PBEsol (partly with r2SCAN force constants) + T-matrix and Boltzmann transport gives Ni incorporated on the C sublattice (Ni_C) in 3C-SiC (zero net charge) (remark: the same calculation in r2SCAN missed its lab check; may not be converged in the phonon mesh; from a small supercell, whose images affect the defect strongly; the force constants are rough) a lattice thermal conductivity κ_L (300 K, 1e17 defects/cm³) of 476 W/(m K), a 300 K lattice thermal conductivity at a defect density of 1E18 cm-3 of 432 W/(m K), a phonon contribution to the thermal conductivity at 300 K with 1 × 10¹⁹ defects per cm³ of 291 W/(m K) and a κ_L at 300 K with 1 × 10²⁰ defects/cm³ of 115 W/(m K).